First-principles data

At the r²SCAN level, φ-In2Ag (space group I4/mcm) shows a near-Fermi-level density of states (DOS, window half-width ≈ 0.4 eV) of 0.397 states/eV per atom.
According to r2SCAN+SOC, substitutional hafnium on the zirconium site in Os2Zr (space group P63/mmc) (1-in-12 replacement) has a near-Fermi-level density of states (DOS, window half-width ≈ 0.4 eV) of 0.840 states/eV per atom.
According to LDA, NbTaO3 (space group Cm) has a near-Fermi-level density of states (DOS, window half-width ≈ 0.4 eV) of 0.231 states/eV per atom.
According to revPBE, substitutional niobium on the zirconium site (site 1 of 2) in Zr2HfN3 (space group P-3m1) (25% Nb substitution) has a near-Fermi-level density of states (DOS, window half-width ≈ 0.4 eV) of 0.291 states/eV per atom.
According to r²SCAN, substitutional arsenic on the silicon site in CsCl-type ruthenium monosilicide (space group Pm-3m) (1-in-16 replacement) has a near-Fermi-level density of states (DOS, window half-width ≈ 0.4 eV) of 0.174 states/eV per atom.
At the r²SCAN level, Pb3CuZr5 (space group P63/mcm) shows a near-Fermi-level density of states (DOS, window half-width ≈ 0.4 eV) of 0.719 states/eV per atom.
According to GGA-PBE, TiZr2N3 (space group I4/mmm) has a near-Fermi-level density of states (DOS, window half-width ≈ 0.4 eV) of 0.397 states/eV per atom.
According to r²SCAN, neutral antisite germanium on the platinum sublattice (next to 2 Ge and 4 Si) in Pt2GeSi (space group Pmma) (32-atom host supercell) has a near-Fermi-level density of states (DOS, window half-width ≈ 0.4 eV) of 0.292 states/eV per atom.
At the GGA-PBE level, MoLiO3 (space group R-3c) shows a near-Fermi-level density of states (DOS, window half-width ≈ 0.4 eV) of 0.293 states/eV per atom.
According to LDA, substitutional antimony on the iridium site in IrRuO4 (space group P-421m) (1-in-4 replacement) has a near-Fermi-level density of states (DOS, window half-width ≈ 0.4 eV) of 0.464 states/eV per atom.
According to r²SCAN, substitutional zirconium on the titanium site (site 2 of 3) in Ti3TaSi4 (space group Pmmm) (16.7% Zr substitution) has a near-Fermi-level density of states (DOS, window half-width ≈ 0.4 eV) of 0.525 states/eV per atom.
At the r2SCAN+rVV10 level, Ga substituting for Si in MnP-type PdSi (space group Pnma) (25% Ga) shows a near-Fermi-level density of states (DOS, window half-width ≈ 0.4 eV) of 0.228 states/eV per atom.
At the r²SCAN level, Sn2Ag3Ni3 (space group P-4m2) shows a near-Fermi-level density of states (DOS, window half-width ≈ 0.4 eV) of 0.508 states/eV per atom.
At the LDA level, P substituting for Se (next to 3 Ti) in a sheet of TaTi2Se6 (5.56% P) shows a near-Fermi-level density of states (DOS, window half-width ≈ 0.4 eV) of 0.428 states/eV per atom.
At the optB88-vdW level, Pd2LaSi2 (space group I4/mmm) ((001) biaxial strain, ε_∥ = +1.5%) shows a near-Fermi-level density of states (DOS, window half-width ≈ 0.4 eV) of 0.507 states/eV per atom.
According to GGA-PBEsol, substitutional germanium on the aluminum site in B2 AlIr (space group Pm-3m) (1-in-16 replacement) (remark: doubtful) has a near-Fermi-level density of states (DOS, window half-width ≈ 0.4 eV) of 0.354 states/eV per atom.
According to GGA-PBEsol, a neutral Ba vacancy in BaRh2AsP (space group I4mm) (25-atom cell) has a near-Fermi-level density of states (DOS, window half-width ≈ 0.4 eV) of 0.529 states/eV per atom.
At the GGA-PBEsol level, substitutional zinc on the tin site in SnCuAg (space group I4/mmm) (10% Zn substitution) shows a near-Fermi-level density of states (DOS, window half-width ≈ 0.4 eV) of 0.321 states/eV per atom.
According to GGA-PBE, Nb6AlAu (space group Pm-3) (remark: doubtful) has a near-Fermi-level density of states (DOS, window half-width ≈ 0.4 eV) of 1.284 states/eV per atom.
According to GGA-PBE, dyscrasite (Ag3Sb) (space group Pmm2) has a near-Fermi-level density of states (DOS, window half-width ≈ 0.4 eV) of 0.306 states/eV per atom.
According to r2SCAN+rVV10, AlZr2AsTe2 (space group P-4m2) (remark: doubtful: it relaxed to a cell whose proportions differ from the given one's by over 8%) has a near-Fermi-level density of states (DOS, window half-width ≈ 0.4 eV) of 0.176 states/eV per atom.
According to GGA-PBEsol, Ga substituting for Ge in W2GeSi3 (space group Cm) (16.7% Ga) has a near-Fermi-level density of states (DOS, window half-width ≈ 0.4 eV) of 0.192 states/eV per atom.
According to LDA, Sb substituting for Mo (site 2 of 2) in TiMo2NbS8 (space group P3m1) (1 in 6) has a near-Fermi-level density of states (DOS, window half-width ≈ 0.4 eV) of 0.411 states/eV per atom.
At the GGA-PBE level, substitutional tungsten on the titanium site in NiCo2TiSi5 (space group Imm2) (1-in-4 replacement) shows a near-Fermi-level density of states (DOS, window half-width ≈ 0.4 eV) of 0.347 states/eV per atom.
At the r²SCAN level, substitutional phosphorus on the germanium site (site 3 of 3) in SnSi4C2Ge3 (space group Cm) (1-in-9 replacement) shows a near-Fermi-level density of states (DOS, window half-width ≈ 0.4 eV) of 0.094 states/eV per atom.
According to MS2, C54 titanium disilicide has a near-Fermi-level density of states (DOS, window half-width ≈ 0.4 eV) of 0.340 states/eV per atom.
According to GGA-PBEsol, Ga4Sb3P (space group P-43m) has a near-Fermi-level density of states (DOS, window half-width ≈ 0.4 eV) of 0.040 states/eV per atom, a Hill-averaged shear modulus G_H of 34.12 GPa, an E_VRH of 85.48 GPa, an excess enthalpy over a mechanical mixture of F-43m GaSb and F-43m GaP of 48.28 meV atom⁻¹, a polycrystalline Poisson's ratio ν (Hill average) of 0.253 and a hardness (Vickers, empirical estimate) of 5.153 GPa.
At the GGA-PBE level, substitutional carbon on the nitrogen site in ZrHfN2 (space group P-6m2) (1-in-18 replacement) shows a near-Fermi-level density of states (DOS, window half-width ≈ 0.4 eV) of 0.255 states/eV per atom.
At the GGA-PBEsol level, KNa4Ba (space group P-6m2) shows a near-Fermi-level density of states (DOS, window half-width ≈ 0.4 eV) of 0.751 states/eV per atom, a Hill-averaged shear modulus G_H of 4.06 GPa, an E_VRH of 10.34 GPa, a stiffness matrix element C11 of 13.26 GPa, a stiffness matrix element C12 of 5.71 GPa and a stiffness matrix element C13 of 4.35 GPa.
At the PBE+D3 level, AlInTe3 (space group R-3) (remark: doubtful) shows a near-Fermi-level density of states (DOS, window half-width ≈ 0.4 eV) of 0.075 states/eV per atom.
At the r²SCAN level, substitutional scandium on the hafnium site in Cu3Au-type Rh3Hf (1-in-8 replacement) shows a near-Fermi-level density of states (DOS, window half-width ≈ 0.4 eV) of 0.826 states/eV per atom.
According to LDA, GeSb2Se2Te2 (space group R-3m) has a near-Fermi-level density of states (DOS, window half-width ≈ 0.4 eV) of 0.318 states/eV per atom.